DFT results

With HSE06 on r2SCAN geometries, we obtain for a Ga atom (with a share of the trapped electrons; neighbours O at 1.83, 1.86 and 1.91 Å; nearest metal Zn at 2.49 Å; 1.57 Å from the defect) at an O vacancy (charge 0; the missing O was bonded to 2 Ga and 1 Zn; nearest metals Ga at 1.5 Å, Ga at 1.6 Å, Zn at 1.6 Å, Zn at 3.7 Å and Ga at 3.8 Å) in amorphous Ga-Zn oxide (Ga:Zn = 2:1) (remark: such values missed their lab check; a learned potential made the glass; the sign means little, as η is near 1) a quadrupole coupling C_Q of ⁷¹Ga of 13.5 MHz and a field-gradient asymmetry η of 0.90. Calculations on a Ga atom (bonded to 5 O at 1.86 to 2.10 Å) in indium gallium oxide (amorphous, 1 In per 5 Ga) (defect-free, quenched sample 5) with r2SCAN with semicore states (remark: such values missed their lab check; a learned potential made the glass) yield a quadrupole coupling C_Q of ⁷¹Ga of -14.0 MHz.